{"formula": "clean (111) surface of copper", "case": "surface Cu atom (bonded to 9 Cu, and to I of the adsorbate; level with the adsorbate-free surface's top heavy atom; one of 8 alike) beside reacted InI3 (split into In (on Cu) and 3 × I (on Cu)), coverage 1.14 per nm²", "xc": "r2SCAN on r2SCAN+rVV10 geometries", "remark": "other products may be lower", "ground-state QTAIM charge of Cu [e]": 0.05, "Q_Bader of Cu (final state, incl. core-hole charge) [e]": 0.56, "range (max − min) of Cu 2p3/2 shifts over like atoms in the initial-state approximation [eV]": 0.14}
{"formula": "bare Cu2O(111)", "case": "surface Cu atom (bonded to H and O; 0.8 Å below the adsorbate-free surface's top heavy atom) beside reacted SiH3(NiPr2) (split into C6H16NSi (on Cu and O) and H (on Cu)), coverage 0.81 per nm²", "xc": "r2SCAN on r2SCAN+rVV10 geometries", "remark": "another termination may be more stable; the surface is metastable, as it has a lower form; includes a rearrangement of the slab; other products may be lower", "ground-state QTAIM charge of Cu [e]": 0.36, "Q_Bader of Cu (final state, incl. core-hole charge) [e]": 0.88}
{"formula": "α-cristobalite SiO₂(101) with 4.9 Q³ silanols/nm²", "case": "Cu atom (in CHCuO2; bonded to 2 O and C, and to 2 O of the surface) of the adsorbed product of the step O-Cu(hfac)* + HCOOH → O-Cu(O2CH)* + Hhfac (earlier: Cu(hfac)2 binds at O-H and loses hfac as Hhfac), coverage 0.61 per nm²", "xc": "r2SCAN on r2SCAN+rVV10 geometries", "remark": "the product may have lower forms", "ground-state QTAIM charge of Cu [e]": 1.17, "on-site spin magnetic moment μs of Cu (ground state, no core hole) [μB]": 0.65}